GGA-PBEsol run on (101) surface of α-cristobalite SiO2 with 4.9 Q³ silanols/nm², band of the bend of OH bonded to Si (mixed with the Si-O stretch of OH bonded to Si; motion of the slab's own bonds; the 3rd highest in wavenumber of 3 such; 2 modes per cell) at the reacting site before the step Hf-O-H* + HfCl4 → Hf-O-HfCl3* + HCl (earlier: HfCl4 binds at O-H and loses Cl as HCl, then H2O replaces the grafted group's Cl with OH, releasing HCl (three times)), 1.6 nm² per periodic cell (remark: not checked against measurements; rough, from few k-points) finished: infrared intensity (per cell, summed over both in-plane directions) = 150 km/mol